{"compound": "LaMn3Ga4O12", "space_group": "Im-3", "method": "r2SCAN+U", "vibrational free energy at 50 K [meV atom⁻¹]": 68, "vibrational free energy at 100 K [meV atom⁻¹]": 67, "vibrational free energy at 200 K [meV atom⁻¹]": 60, "vibrational free energy at 298 K [meV atom⁻¹]": 45, "vibrational free energy at 600 K [meV atom⁻¹]": -36, "vibrational free energy at 1000 K [meV atom⁻¹]": -199}
{"compound": "calcium titanium nitride (CaTiN2)", "space_group": "Pmmn", "method": "r2SCAN meta-GGA", "remark": "without LO-TO splitting", "top zone-centre optical mode [cm-1]": 844}
{"compound": "beta-ZrNI", "method": "r2SCAN+rVV10", "average on-site force constant of Zr [N/m]": 271, "average on-site force constant of N [N/m]": 223, "average on-site force constant of I [N/m]": 88}
{"compound": "Ca5In2P6", "space_group": "Pbam", "system": "at 300 K", "method": "r2SCAN meta-GGA", "cubic-to-harmonic force ratio in percent at classical thermal displacements": 19, "percentage contribution of four-phonon processes to the scattering of heat-carrying phonons": 6, "percentage contribution of tunneling to thermal conductivity": 9}
{"compound": "gold indium telluride (AuInTe2)", "space_group": "I-42m", "system": "T/K = 300", "method": "r2SCAN+rVV10", "lattice thermal conductivity [W/(m K)]": 1.8, "isotopically pure lattice thermal conductivity [W/(m K)]": 1.8, "κ_lat (grain size 100 nm) [W/(m K)]": 1.3, "lattice thermal diffusivity (D_lat) [mm²/s]": 1.5, "constant-volume volumetric heat capacity ρc_v [MJ/(m³ K)]": 1.21, "heat-capacity-weighted anharmonic linewidth (% of frequency)": 4.1}
{"compound": "Cu2HgSiSe4", "space_group": "I-42m", "method": "r2SCAN meta-GGA", "vibrational free energy at 50 K [meV atom⁻¹]": 28, "vibrational free energy at 100 K [meV atom⁻¹]": 22, "vibrational free energy at 200 K [meV atom⁻¹]": -2, "vibrational free energy at 298 K [meV atom⁻¹]": -37, "vibrational free energy at 600 K [meV atom⁻¹]": -186, "vibrational free energy at 1000 K [meV atom⁻¹]": -443}
{"compound": "Ba2BN2F", "space_group": "Pnma", "system": "p-type conduction", "method": "HSE06 + spin-orbit coupling", "thermoelectric power at room temperature and a carrier density of 1e+18 cm⁻³ [uV/K]": 598, "thermoelectric power at room temperature and a carrier density of 1e+19 cm⁻³ [uV/K]": 401, "thermoelectric power at room temperature and a carrier density of 1e+20 cm⁻³ [uV/K]": 213, "thermoelectric power at room temperature and a carrier density of 1e+21 cm⁻³ [uV/K]": 86}
{"compound": "chalcopyrite BeSnAs2", "system": "T/K = 300", "method": "r2SCAN meta-GGA", "frequency ω at which the normalized cumulative κL of 100 nm grains reaches 50% [cm-1]": 74, "frequency ω at which the normalized cumulative κL of 100 nm grains reaches 90% [cm-1]": 175}